Task: estimate the HSE06 result for S substituting for B in HfB2 in P-3m1 (1 in 36).
Answer: density of states within about 0.4 eV of the Fermi level 0.154 states/eV per atom

Task: estimate the HSE06 result for Se substituting for O (site 1 of 3) in ZnSiO3 in Ibam (1 in 24).
Answer: substitution energy 3.58 eV

Q: What does rMS-RPBEl give for a KLi2LuSb2(11-20) slab in P-3m1 (11.5-Å-thick slab) (remark: doubtful: it includes the strain energy of another functional's geometry)?
A: The surface energy is 0.42 J/m².

Task: estimate the WC result for Sr3As2 in Immm (remark: doubtful: the gap is so narrow that the bands may be crossed or inverted).
Answer: calculated smallest direct gap 0.228 eV

Q: What does r2SCAN+rVV10 give for a neutral Ni vacancy (site 1 of 2) in Y2Ni2Te in P-6m2 (35-atom cell)?
A: The density of states within about 0.4 eV of the Fermi level is 0.772 states/eV per atom.

Task: estimate the r2SCAN+D3(BJ)-ATM result for the (100) surface of TiCu2 in Cmcm (3.9 Å film).
Answer: work function 4.70 eV

Q: What does r²SCAN give for BaIn2O4 in R-3m?
A: The density is 5.922 g/cm³, the mean distance to the nearest neighbour is 2.121 Å and the mean distance from Ba to its 6 nearest neighbours is 2.643 Å.

Task: estimate the LDA result for neutral antisite S on the Ga sublattice (S_{Ga}) (next to 1 In and 3 S) in Ga2In6SSe7 in P3m1 (periodic cell with 48 atoms).
Answer: calculated widest gap near the Fermi level 0.376 eV and calculated gap between filled and empty levels 0.000 eV

Q: What does HISS give for a PtRu2Ti3(101) slab in P4/mmm (11.7-Å-thick slab)?
A: The calculated band gap is 0.00 eV.

Task: estimate the r²SCAN result for Pd substituting for Cu (6-fold site) in SrPtCu4 in P-6m2 (1 in 24).
Answer: density of states within about 0.4 eV of the Fermi level 0.281 states/eV per atom

Q: What does PET-OMAD-S (machine-learned potential) give for CaCuGe2Pt in I-4m2?
A: The elastic constant C44 is 30.96 GPa, the Poisson's ratio (Hill average) is 0.365, the longitudinal speed of sound in a polycrystal is 3.983 km/s, the transverse speed of sound in a polycrystal is 1.838 km/s and the elastic Debye temperature is 236.4 K.

Q: What does optB86b-vdW give for neutral antisite Mo on the Rh sublattice (Mo_{Rh}) in MoRhZr2 in Fm-3m (periodic cell with 32 atoms) (remark: doubtful)?
A: The density of states within about 0.4 eV of the Fermi level is 0.888 states/eV per atom.

Task: estimate the r²SCAN result for In2Sr2Zn in C2/m.
Answer: density of states within about 0.4 eV of the Fermi level 0.621 states/eV per atom

Q: What does r²SCAN give for a (110) slab of HgPt (≈8 Å thick, Hg → Ag substitution at the outermost Hg sites)?
A: The calculated band gap is 0.00 eV.

Task: estimate the PBEsol result for a neutral Bi vacancy in KBa2BiO in P4/mmm (40-atom cell) (remark: doubtful).
Answer: net spin moment of the cell 0.248 μB and largest spin moment on one atom 0.004 μB

Q: What does LDA give for an As2BaCa(11-20) slab in P-6m2 (7.1-Å-thick slab) (remark: doubtful: the cells may differ in a second way, such as a distortion that only some of them made, so their differences needn't come from the stated change)?
A: The work function is 2.90 eV.